Computed values

[PBE+D3(BJ)] tetragonal CdCl4Hg (space group P-4m2, #115): ΔEf = -0.87 eV atom⁻¹
[PET-MAD-S 1.6 (machine-learned potential)] cubic AlSe4Ta4Te4 (space group F-43m, #216): ΔEf = -0.72 eV atom⁻¹
[PET-MAD-S 1.6 (machine-learned potential)] monoclinic Cd3Te4Zn (space group Cm, #8): ΔEf = -0.57 eV atom⁻¹
[MS2] rhombohedral AlO6ScY2 (space group R3, #146) (remark: doubtful: it includes the strain energy of another functional's geometry): ΔEf = -3.51 eV atom⁻¹
[PET-MAD-S 1.6 (machine-learned potential)] orthorhombic Al3AsGa3P5 (space group Pmm2, #25): ΔEf = -0.61 eV atom⁻¹
[PBEsol] orthorhombic Hf3MoN4 (space group Cmmm, #65) (remark: doubtful): ΔEf = -1.51 eV atom⁻¹
[optB88-vdW] trigonal CGe5Si3Ta3 (space group P3m1, #156): ΔEf = 0.37 eV atom⁻¹
[LDA] monoclinic Al8As3P5 (space group Pm, #6): ΔEf = -0.57 eV atom⁻¹
[revPBE] Heusler MnNi2Si: ΔEf = -0.40 eV atom⁻¹
[AM05] Al4HfZrC5 (space group R3m) (remark: doubtful: it includes the strain energy of another functional's geometry): ΔEf = -0.36 eV atom⁻¹
[PBE] In2AsSb (space group P-4m2): ΔEf = -0.16 eV atom⁻¹
[RPBE] trigonal CsMoO8WY (space group P3m1, #156): ΔEf = -2.48 eV atom⁻¹
[PET-OMat-S (machine-learned potential)] GeBi2S2Te2 (space group Imm2): ΔEf = -0.12 eV atom⁻¹
[revPBE] orthorhombic BaCaNb2O6 (space group Amm2, #38): ΔEf = -2.75 eV atom⁻¹
[SevenNet-l3i5 (machine-learned potential)] monoclinic In4O3 (space group P2_1/m, #11) (remark: doubtful: it includes the strain energy of another functional's geometry): ΔEf = -0.97 eV atom⁻¹
[r2SCAN] tetragonal BaNb2O6Pb (space group P4/mmm, #123) (remark: doubtful: it includes the strain energy of another functional's geometry): ΔEf = -2.57 eV atom⁻¹